[DFT (r2SCAN)] LaPdCu (P6_3/mmc): density = 7.92 g/cm³, energy above competing phases = 16 meV/atom, cohesive energy = 4.54 eV/atom, states at Fermi level = 0.62 per eV per atom